DFT results

crystal	space group	case	theory	remark	net spin moment [Bohr magnetons per atom]
K2NiF4	I4/mmm	(001) surface, 6.5 Å film	sX-LDA	not the ground state	0.29
KMoRb₂Se₄	I4̄2m	-	TM	-	0.12
GdIn	R3̄m	-	DFT-HSE06	-	3.63
Mn2GaGe	I4mm	-	DFT-r2SCAN	-	1.70
Co₃Mn₄Ni	I4/mmm	-	r2SCAN+rVV10	-	2.14
O₃ScV	R3̄	-	DFT (LDA)	-	0.40
CoPt5	Cmmm	(010) surface, 17.4 Å film	DFT-r2SCAN	-	0.57
MgMn2Cl6	C2/m	-	r2SCAN+rVV10	not the ground state	1.11